MgPd5 (Cmmm, #65), -1.2% biaxial strain in the (001) plane
functional: DFT-PBEsol
density of electronic states g(E) within roughly 0.2 eV on either side of the Fermi level: 1.017 states/eV per atom
energy relative to the unstrained structure: 2.172 meV per atom
mean in-plane stress σ_∥ (positive = tensile): -2.130 GPa

AgCdSeF (P4/nmm), on the lattice of AgPbSeF
functional: N12
density of electronic states g(E) within roughly 0.2 eV on either side of the Fermi level: 0.161 states/eV per atom